Simulation summary

rVV10 predicts that CuAu-ordered CuAlSe2 (uniaxial [110] strain of +1.6%, laterally clamped) has a minimum optical phonon frequency ω_min at the Γ point (imaginary modes negative) of -27.89 1/cm.
AM05 predicts that CaCuSb (P63/mmc) (on the lattice of CaCuAs) has a minimum optical phonon frequency ω_min at the Γ point (imaginary modes negative) of -59.39 1/cm.
DFT-LDA gives BaGa3In (I4mm) a minimum optical phonon frequency ω_min at the Γ point (imaginary modes negative) of 47.63 1/cm.
SevenNet-0 (machine-learned potential) predicts that TaRh3 (P63/mmc, #194) has a minimum optical phonon frequency ω_min at the Γ point (imaginary modes negative) of 30.34 1/cm.
DFT (r2SCAN) gives BaAuSn (P63/mmc, #194) a minimum optical phonon frequency ω_min at the Γ point (imaginary modes negative) of 37.93 1/cm.
DFT (r2SCAN) predicts that Mg3Zr2 (R-3m, #166) (+3% biaxial strain parallel to (0001), zero out-of-plane strain) has a minimum optical phonon frequency ω_min at the Γ point (imaginary modes negative) of 64.63 1/cm.
HSE06+D3(BJ) gives La2SeF2Cl2 (R-3m) (+2.4% uniaxial strain along [1-100]) a minimum optical phonon frequency ω_min at the Γ point (imaginary modes negative) of 58.11 1/cm.
PET-OMat-S (machine-learned potential) gives Zn2GeSiN4 (I-42m, #121) a minimum optical phonon frequency ω_min at the Γ point (imaginary modes negative) of 175.8 1/cm, a Tr(κ_L)/3 at 300 K of 45.03 W/m·K, a phonon thermal conductivity perpendicular to the c-axis at 300 K of 47.07 W/m·K, a lattice thermal conductivity κ_L along c at 300 K of 40.95 W/m·K and an average κ_L at 300 K (isotopically pure) of 50.52 W/m·K.
optB86b-vdW gives RbAgC2 (P4/mmm) a minimum optical phonon frequency ω_min at the Γ point (imaginary modes negative) of 42.40 1/cm.
DFT (r2SCAN) predicts that B2NP (P-4m2) (+1% biaxial strain in the (001) plane) has a minimum optical phonon frequency ω_min at the Γ point (imaginary modes negative) of 423.5 1/cm, a Tr(κ_L)/3 at 300 K of 66.99 W/m·K, a phonon thermal conductivity perpendicular to the c-axis at 300 K of 67.32 W/m·K, a lattice thermal conductivity κ_L along c at 300 K of 66.32 W/m·K and an average κ_L at 300 K (isotopically pure) of 70.28 W/m·K.
DFT (PBEsol) gives Cr2Mn3Al (P4/mmm, #123) ((001) plane strained biaxially by -1.5%) a minimum optical phonon frequency ω_min at the Γ point (imaginary modes negative) of 104.2 1/cm.
PET-OMat-S (machine-learned potential) predicts that Heusler MnCo2Ge (10 GPa) has a minimum optical phonon frequency ω_min at the Γ point (imaginary modes negative) of 234.0 1/cm.
DFT (PBEsol) predicts that GeSi10C (P3m1, #156) ((0001) plane strained biaxially by -3%) has a minimum optical phonon frequency ω_min at the Γ point (imaginary modes negative) of 61.50 1/cm.
PET-OMat-S (machine-learned potential) predicts that TaCrSiC3 (P3m1, #156) has a minimum optical phonon frequency ω_min at the Γ point (imaginary modes negative) of 90.69 1/cm.
DFT-LDA predicts that Zr2GeAsTe2 (P-4m2) has a minimum optical phonon frequency ω_min at the Γ point (imaginary modes negative) of 98.90 1/cm.
SevenNet-l3i5 (machine-learned potential) gives AgLiHgSiS4 (I-4, #82) (same cell size and shape as AgLiHgSiSe4) a minimum optical phonon frequency ω_min at the Γ point (imaginary modes negative) of 34.32 1/cm.
MACE-MPA-0 (machine-learned potential) gives Mo2CrMn3 (R-3m, #166) ((0001) plane strained biaxially by -0.5%) a minimum optical phonon frequency ω_min at the Γ point (imaginary modes negative) of 62.66 1/cm.
DFT (PBEsol) predicts that Rb4TeSeS4 (Cm, #8) has a minimum optical phonon frequency ω_min at the Γ point (imaginary modes negative) of 48.79 1/cm.
vdW-DF2 predicts that Na3Sr3P2Sb (P-62m, #189) has a minimum optical phonon frequency ω_min at the Γ point (imaginary modes negative) of 70.86 1/cm.
HSEsol predicts that CuSc4AlTe8 (P-42m, #111) has a minimum optical phonon frequency ω_min at the Γ point (imaginary modes negative) of 12.62 1/cm.
HISS gives Ba2OsBiO6 (R-3, #148) (3 GPa) (remark: not the ground state) a minimum optical phonon frequency ω_min at the Γ point (imaginary modes negative) of 34.96 1/cm.
DFT (PBEsol) gives tetragonal SrC2 (I4/mmm, #139) a minimum optical phonon frequency ω_min at the Γ point (imaginary modes negative) of 194.8 1/cm.
DFT-LDA gives Ba2AgP (R3m, #160) a minimum optical phonon frequency ω_min at the Γ point (imaginary modes negative) of 68.77 1/cm.
hybrid DFT (HSE06) gives Ba2ScTaO6 (Fm-3m, #225) (same cell size and shape as Ba2FeTaO6) a minimum optical phonon frequency ω_min at the Γ point (imaginary modes negative) of 100.9 1/cm.
DFT (PBEsol) gives Ta2AgCu5 (P4/mmm) a minimum optical phonon frequency ω_min at the Γ point (imaginary modes negative) of -29.60 1/cm.
DFT (PBEsol) gives Cs2Na2HgSb2 (R-3m) (on the lattice of Cs2Na2HgAs2) a minimum optical phonon frequency ω_min at the Γ point (imaginary modes negative) of 26.38 1/cm.
DFT (r2SCAN) predicts that Hf2CSn MAX phase (+4.5% shear, axes [1-100] and [0001]) has a minimum optical phonon frequency ω_min at the Γ point (imaginary modes negative) of 48.15 1/cm.
DFT (r2SCAN) predicts that HgGa4P4Se (R3m, #160) has a minimum optical phonon frequency ω_min at the Γ point (imaginary modes negative) of 23.44 1/cm and a phonon thermal conductivity perpendicular to the c-axis at 300 K of 6.104 W/m·K.
DFT (r2SCAN) gives W2GaP (P4mm, #99) (same cell size and shape as W2SiP) a minimum optical phonon frequency ω_min at the Γ point (imaginary modes negative) of 141.9 1/cm.
DFT (PBEsol) predicts that AgZnPO4 (I-4, #82) ((001) plane strained biaxially by +1.6%) has a minimum optical phonon frequency ω_min at the Γ point (imaginary modes negative) of 66.92 1/cm, a ⟨ε_∞⟩ of 3.164, a long-wavelength refractive index n_∞ averaged over polarisation directions of 1.779 and a birefringence Δn (n_e − n_o) of -0.023.
MACE-MPA-0+D3(BJ) (machine-learned potential) predicts that Sr2YNbO6 (C2/m, #12) has a minimum optical phonon frequency ω_min at the Γ point (imaginary modes negative) of 51.18 1/cm.
PET-OMAD-S (machine-learned potential) gives InGaAl2P4 (P-42m, #111) (+0.8% uniaxial strain parallel to [001]) a minimum optical phonon frequency ω_min at the Γ point (imaginary modes negative) of 67.83 1/cm.